Computed values

Within HSE06 on r2SCAN geometries, Ge (Fd-3m) with Se on 3.12% of the Ge sites (1.4×10²¹ cm⁻³) (periodic array of neutral dopants, at the undoped r2SCAN lattice, no spin-orbit coupling, conduction band edge taken at L) (remark: not checked against measurements; a negative gap means that bands overlap; its carriers are neither clearly free nor bound) is found to have a calculated gap between the doped cell's filled and empty bands (at the sampled k-points) of -0.196 eV.
V-substituted 3C-SiC (F-43m) at a doping level of 3.0×10²¹ atoms/cm³ (6.25% of Si lattice positions) (periodic dopant array, charge state q = 0, cell fixed to the undoped r2SCAN lattice, local symmetry -42m, no SOC) was studied in r2SCAN (remark: not checked against measurements; another form is close in energy, and other methods may prefer it; other states lie between the host-like edges), where its calculated gap between the doped cell's filled and empty bands (at the sampled k-points) equals 0.425 eV.
Within TASK on r2SCAN geometries, Zn2SnO4 (P4122) with 12.5% of the Sn sites occupied by Ce (1.5×10²¹ cm⁻³) (neutral dopants in a periodic supercell, undoped r2SCAN lattice parameters, without SOC) (remark: not checked against measurements; other states lie between the host-like edges) is found to have a calculated gap between the doped cell's filled and empty bands (at the sampled k-points) of 2.388 eV.